Computed values

| compound | space group | system | functional | result |
|---|---|---|---|---|
| cubic perovskite CaNbO<sub>3</sub> | - | on the lattice of SrNbO3 | PW91 | density of states within about 0.2 eV of the Fermi energy 0.258 states/eV per atom |
| Na2TiO3 | Immm | - | PBEsol | theoretical lowest direct band-gap energy E<sub>dir</sub> 1.827 eV |
| CoRuGeSi | Pmm2 | on the lattice of CoNiGeSi | PBEsol | magnetic moment per atom 0.2 Bohr magnetons per atom |
| ordered InSe<sub>0.5</sub>S<sub>0.5</sub> | - | two-dimensional (2D) nanosheet, +3% biaxial strain in its plane | PBEsol | energy relative to the unstrained structure 12.91 meV per atom; average in-plane stress (tensile positive) 1.984 N/m |
| AgCuAl<sub>2</sub> | R3m | +2% biaxial strain in the (11-20) plane | PET-MAD-S 1.6 (machine-learned potential) | atomic volume 15 Å3/atom |
| Ta<sub>5</sub>Pt<sub>3</sub>Si<sub>8</sub> | Pm | +2.25% biaxial strain in the (001) plane, other dimensions held | WC | theoretical band gap 0.0 eV |
| HfW<sub>3</sub>Mo<sub>2</sub>N<sub>6</sub> | C2/m | at 4 GPa | SevenNet-l3i5 (machine-learned potential) | atomic volume 10 Å3/atom |
| ordered In<sub>0.5</sub>Ga<sub>0.5</sub>As | P3m1 | +1.5% biaxial strain in the (11-20) plane, other dimensions held | PET-OMat-S+D3(BJ) (machine-learned potential) | energy relative to the unstrained structure 5.083 meV per atom; mean biaxial stress (tension positive) 1.980 GPa |